When C16H10Br2F4N6O2 (P-1) is calculated with r2SCAN+rVV10, the size of the Br NMR quadrupolar coupling C$_Q$ is 638 MHz and the highest nuclear quadrupole resonance frequency of bromine is 320 MHz.

When LaAuN (#129) is calculated with DFT-r2SCAN, the size of the N NMR quadrupolar coupling C$_Q$ is 2.56 MHz and the highest nuclear quadrupole resonance frequency of nitrogen is 1.92 MHz.